Li3UO4(100) [I4/mmm, tetragonal] (t_film = 11.1 Å) was studied in HSE06, where its electron affinity equals 1.48 eV.
RbKH2I4 [I422, tetragonal] was studied in r2SCAN, where its calculated band gap equals 4.22 eV.
Ag(311) [Fm-3m, cubic] (t_film = 12.2 Å) was studied in PBEsol, where its work function equals 4.31 eV. As measured, Ag (Fm-3m) has a work function of 4.74 eV.
Within PBEsol, Pd2Cu2Sn(001) [C2/m, monoclinic] (t_film = 13.6 Å) is found to have a calculated band gap of 0.00 eV.
Lu2MoO6(101) [I-42m, tetragonal] (t_film = 15.4 Å) was studied in r2SCAN, where its surface energy equals 0.94 J/m2.
Within HSE06, a neutral Ga monovacancy (site 2 of 3) in Ga3Al3N5As [P3m1, trigonal] (48-atom supercell, referenced to the pure elements) (remark: doubtful: it includes the strain energy of another functional's geometry) is found to have a defect formation energy of 2.12 eV.
Cd2SnGeAs4 [C2, monoclinic] was studied in r2SCAN, where its volume equals 26.9 Å³/atom.
A neutral In monovacancy (site 8 of 8) in a sheet of ordered InSe0.75S0.25 (32-atom supercell, referenced to the pure elements) was studied in MACE-MPA-0 (machine-learned potential) (remark: doubtful: the cells may differ in a second way, such as a distortion that only some of them made, so their differences needn't come from the stated change), where its defect formation energy equals 2.14 eV.
A Bi atom occupying a P lattice site in Cr6AlP [Pm-3, cubic] (1 in every 4 substituted) was studied in PBEsol+DMFT, where its largest lasting moment of a d shell in the paramagnet equals 0.241 μB and its largest instantaneous moment of a d shell equals 2.020 μB.
Within SevenNet-0 (machine-learned potential), a neutral H interstitial in Sn3Ge3Si [Cm] (42-atom cell, from the pure elements) is found to have a defect formation energy of 0.25 eV.
Within LDA, a neutral Pt-on-Cu antisite (site 1 of 3) in Pt6Cu5As [Immm, orthorhombic] (36-atom simulation cell) is found to have a density of states within about 0.4 eV of the Fermi level of 0.507 states/eV per atom.
Within HSE12s, PtPd3Ga4 [R3] is found to have a density of states within about 0.4 eV of the Fermi level of 0.218 states/eV per atom.
Ga substituting for Zn in TaIrRhZn [I-4m2] (12.5% Ga) was studied in HSE06, where its density of states within about 0.4 eV of the Fermi level equals 0.234 states/eV per atom.
Mg2Cd2Te3S [Cm] was studied in PBEsol, where its longitudinal speed of sound in a polycrystal equals 3.625 km/s, its transverse speed of sound in a polycrystal equals 1.725 km/s and its elastic Debye temperature equals 184.0 K.
Within r2SCAN, a neutral Sc monovacancy in SrSc2In3 [P4/mmm, tetragonal] (24-atom simulation cell) is found to have a mean outward shift of the defect site's first shell of neighbours of -0.092 Å and a largest shift of a host atom of 0.424 Å.
Within r²SCAN+SOC, a neutral H interstitial in Ta3Mo2 [I4/mmm] (25-atom cell) is found to have a density of states within about 0.4 eV of the Fermi level of 0.778 states/eV per atom.
Within LDA, Li2V2Os2SnPb [P-4m2, tetragonal] (remark: doubtful: it includes the strain energy of another functional's geometry) is found to have an energy of mixing from LiVOsSn and LiVOsPb in the F-43m structure of -0.051 meV/atom.
SrHOBr(11-20) [P6_3mc, hexagonal] (t_film = 6.2 Å) was studied in PBEsol, where its calculated band gap equals 4.02 eV.
Within MVS, a Nb atom occupying a Ta lattice site in Ba3Ta2O7 [I4/mmm, tetragonal] (12.5% Nb substitution) is found to have a density of states within about 0.4 eV of the Fermi level of 0.253 states/eV per atom.
Within r2SCAN, a K atom occupying a Nb lattice site (8-fold site) in gamma-Nb5Si3 (1 in every 20 substituted) is found to have a lattice constant a of 7.593 Å, a lattice constant c of 5.300 Å, a mean distance from the doped site to its 8 nearest neighbours of 2.770 Å and a change in volume per atom of 1.906 %.
Within r²SCAN+SOC, a Si atom occupying a Ge lattice site in Ti2GeN [R-3m, rhombohedral] (1 in every 7 substituted) is found to have a density of states within about 0.4 eV of the Fermi level of 0.646 states/eV per atom.
Within HSE06, NaNiO2(110) [P2_1/c, monoclinic] (t_film = 11.7 Å) is found to have an ionization energy of 5.05 eV.
Within HSE06, SnS(010) [P2_12_12_1, orthorhombic] (t_film = 14.8 Å) is found to have a surface energy of 0.26 J/m2.
Within HSE06, PdAu2Zn2 [R-3m, rhombohedral] (remark: doubtful: it includes the strain energy of another functional's geometry) is found to have an energy of formation of -0.39 eV/atom.